DFT results

Formula; Space group; System; Theory; Remark; Result
TiVO3; R-3; (01-12) surface, ending in O over O and TiV; r2SCAN+U; -; surface energy per unit area 1.38 J/m^2
layered RhLiO2 (10-14); -; RhLiO2 termination above RhLiO2, from the bulk band edges; HSE06; -; CBM depth below vacuum 1.89 eV
tantalum palladium selenide (Ta2Pd3Se8); Pbam, #55; Ti_Ta; r2SCAN with HSE06 band edges; -; "trap level Et − Ev (0/1-) 0.11 eV; trap depth Ec − Et (0/1-) 1.12 eV"
silver tantalum oxide (Ag2Ta4O11); R-3c, #167; neutral V_Ag, Ag-rich conditions; r2SCAN; -; E_f (unrelaxed) 1.50 eV
zinc indium gallium oxide (ZnInGaO4); Cmcm, #63; (0 1 0)-oriented surface, a half layer of In2O4 termination above ZnGa; r2SCAN; -; mean of the two principal surface stresses (tension positive) -0.5 N/m
magnesium niobium oxide (Mg3Nb2O8); Cmce, #64; Li_Mg, Wyckoff position 8e at (0.25, 0.13, 0.25); r2SCAN with HSE06 band edges; further charges may be stable; "E_ZPL (electron capture, initial charge 0) 4.93 eV; relaxation energy E_rel (electron capture, initial charge 0) 1.19 eV; mean phonon energy of the q → q − 1 electron-capture transition with q = 0 72 meV; lower bound on the Huang–Rhys factor S for electron capture in charge state 0 16.6; classical CC-diagram barrier to nonradiative electron trapping by a defect of charge 0 2.96 eV; photoluminescence peak energy for radiative recombination of a conduction-band electron with the defect in charge state 0 3.75 eV"
SnS2O6; P21/c, #14; Cl_O, Wyckoff site 4e at 0.09, 0.08, 0.75, growth conditions giving the lowest defect formation energy; r2SCAN with HSE06 band edges; -; formation energy ΔEf with the Fermi level at the center of the bandgap 1.77 eV
Cu2ZnSiSe3S; Cm; (110) surface, ending in half a plane of Se over Cu, from the bulk band edges; HSE06; -; IP 6.13 eV
Ag0.75Cu0.25InSe2; I-42d; random alloy; HSE06; -; computed E_gap 0.86 eV
CrGeSbO6 (1 0 0); P42nm, #102; 3 O termination above CrGeSb; r2SCAN+U; -; vertical relaxation of surface oxygen (negative towards the centre of the slab) 0.09 Å
Sr2V0.733Ir0.267O4; I4/mmm; random alloy; HSE06; One of its two starts of the spins gave no result, and may have been far lower, so its energies are only upper limits; computed E_gap 0.81 eV
cubic diamond (C); -; As_C–Be_C; HSE06; shallow levels aren't counted; "highest stable charge state 1 e; most negative stable charge state -1 e"
BiTeO4; C2, #5; Cl_O, 4c site (0.1, 0.3, 0.36); DD-RSH-CAM; -; "trap level Et − Ev (1+/1-) 3.05 eV; trap depth Ec − Et (1+/1-) 1.43 eV"
lanthanum iridium telluride (La4Ir2Te); R-3m, #166; -; r2SCAN+rVV10; -; "shortest La–Ir distance 2.84 Å; shortest La–Te distance 3.31 Å"
ZrPdSb; Pnma; (210) surface, ending in Sb over Zr; r2SCAN; -; vertical relaxation of surface antimony (negative towards the centre of the slab) 0.07 Å
monoclinic ZrO2; P21/c; Ca on Zr's site next to Y on Zr's site; PBE0; "the host may rearrange around Ca_Zr–Y_Zr(0); the host may rearrange around Ca_Zr–Y_Zr(-1)"; trap level Et − Ev (0/1-) 1.27 eV